{"formula": "TiCo6Al", "sg": "P4/mmm", "case": "neutral Co vacancy (VCo) (next to 2 Al, 8 Co and 2 Ti), 32 atoms per supercell", "xc": "optPBE-vdW", "electronic DOS in a window of about ±0.4 eV centered on the Fermi energy [states/eV per atom]": 1.301, "spin polarization around the Fermi energy [%]": -55.47, "net spin magnetization integrated over the cell [μ_B]": 23.55, "maximum spin magnetic moment on a single atom [μ_B]": 1.343}
{"formula": "A15 trivanadium silicide", "case": "Si-site Be (Be_Si), on 1 of 8 sublattice sites", "xc": "SevenNet-0 (machine-learned potential)", "substitutional energy [eV]": 1.74}
{"formula": "Sr2MnAsO6", "sg": "I4/m", "case": "O-site N (NO) (site 1 of 2), on 1 of 24 sublattice sites", "xc": "r2SCAN", "net spin magnetization integrated over the cell [μ_B]": 15, "maximum spin magnetic moment on a single atom [μ_B]": 3.381}
{"formula": "AgCu3Al3", "sg": "R3m", "xc": "PET-MAD-S 1.6 (machine-learned potential)", "B_0 [GPa]": 104}
{"formula": "Cs2InF5", "sg": "P4/mmm", "case": "neutral F vacancy (VF) (5-fold site), 32-atom supercell, elemental reference states", "xc": "r2SCAN+rVV10", "E_f [eV]": 5.29}
{"formula": "Ga3N2P", "sg": "P3m1", "case": "Si substituting for Ga (next to 1 N), 1 in 12", "xc": "HSE06", "electronic DOS in a window of about ±0.4 eV centered on the Fermi energy [states/eV per atom]": 0.103}
{"formula": "Ca6SnO8", "sg": "Fm-3m", "case": "O-site H (HO) (6-fold site), on 1 of 16 sublattice sites", "xc": "r2SCAN", "substitutional energy [eV]": 6.89}
{"formula": "Mg2MnI6", "sg": "P-31m", "case": "sheet, 1 layer", "xc": "rVV10", "ionisation energy [eV]": 5.89}